DFT results

| Compound | Symmetry | Case | Theory | Remark | Result |
|---|---|---|---|---|---|
| gaseous InMe3(OH2) | - | name: aquatrimethylindium | ωB97M-V//ωB97X-D3(BJ) | - | change in the cation's energy on relaxing from the neutral's geometry -1.19 eV |
| one Pt atom on free-standing pristine monolayer 1H-MoS2, at 4% biaxial tension | - | - | rev-vdW-DF2 on r2SCAN+rVV10 geometries | not checked against measurements; assumes that the spin changes freely | barrier to pass through the sheet from where it lands 2.16 eV |
| Ge (germanium) | Fd-3m, cubic | H in an interstitial site at the intrinsic (111) stacking fault, charge +1, relative to its lowest site in the bulk | r2SCAN (VASP) | not checked against measurements | site energy (0.0 Å from the fault's middle, beside 2 Ge) -0.041 eV; site energy (1.3 Å from the fault's middle, beside 1 Ge) 0.554 eV; site energy (1.6 Å from the fault's middle, beside 2 Ge) -0.065 eV; site energy (3.3 Å from the fault's middle, beside 2 Ge) -0.019 eV; site energy (4.9 Å from the fault's middle, beside 2 Ge) 0.009 eV; site energy (11.0 Å from the fault's middle, beside 1 Ge) 0.817 eV |
| dissociative electron attachment to gas-phase HfH3(SH) producing HfH3⁻ and SH | - | - | ωB97M-V//ωB97X-D3(BJ) | not checked against measurements; a ground state's spin is unsure | thermochemical threshold energy at 0 K 3.89 eV |
| (0001)-oriented β-Si3N4 with surface concentrations of 6.0 × 10¹⁴ NH2/cm² and 6.0 × 10¹⁴ NH/cm² | - | F atom (no bond to the surface; accepting 3 H bonds from N) of reacted ClF3 (split into ClF2 (with no bond to the surface) and F (on N)), coverage 0.67 per nm² | r2SCAN ΔSCF on r2SCAN+rVV10 geometries | not checked against measurements; other products may be lower | core-level F 1s binding-energy shift (relative to F bonded to Cl in gaseous ClF3, the mean over its unlike such atoms) -5.64 eV; initial-state part of the F 1s shift (relative to F bonded to Cl in gaseous ClF3, the mean over its unlike such atoms) -4.09 eV; final-state (screening) part of the F 1s shift (relative to F bonded to Cl in gaseous ClF3, the mean over its unlike such atoms) -1.55 eV |
| gas-phase ligand-exchange reaction ZrCl4 + AlH3 → ZrHCl3 + AlH2Cl | - | - | collision-limit rate theory on r2SCAN-D4//ωB97X-D3(BJ) | not checked against measurements; no saddle was found, and the real rate may be far lower | log10 of an upper bound on the rate constant in cm³ molecule⁻¹ s⁻¹ (100 °C, high-pressure limit) -13.6; log10 of an upper bound on the rate constant in cm³ molecule⁻¹ s⁻¹ (200 °C, high-pressure limit) -12.3; log10 of an upper bound on the rate constant in cm³ molecule⁻¹ s⁻¹ (300 °C, high-pressure limit) -11.5; log10 of an upper bound on the rate constant in cm³ molecule⁻¹ s⁻¹ (400 °C, high-pressure limit) -10.9 |
| substitutional Ge at the Σ5(210)[001] symmetric tilt grain boundary in fcc Cu | - | one Ge atom per 0.14 nm² of boundary, pulled along its normal at 0 K with the lateral lattice held, 30-site bicrystal 3.6 Å across at its narrowest with boundaries 12 Å apart, strain counted from the clean bicrystal's length, tension positive | GGA-PBEsol | - | normal stress (at 0% strain) -3.6 GPa; normal stress (at 3% strain) 2.7 GPa; normal stress (at 6% strain) 7.9 GPa; normal stress (at 9% strain) 12.0 GPa; normal stress (at 12% strain) 14.3 GPa; normal stress (at 15% strain) 15.9 GPa |
| gas-phase reaction Pt(iPrCp)2 → Pt(iPrCp) + iPrCp | - | - | r2SCAN-D4//PBE0-D3(BJ) | not checked against measurements | bond dissociation enthalpy at 298 K 312.4 kJ/mol |